DFT (PBE) predicts that Li2TaNbO6 (space group R3) has a volume of 10.8 Å³/atom.

PBE+D4 gives the (101) surface of theta-Al2Cu (space group I4/mcm) (7.6 Å film) a work function of 4.48 eV.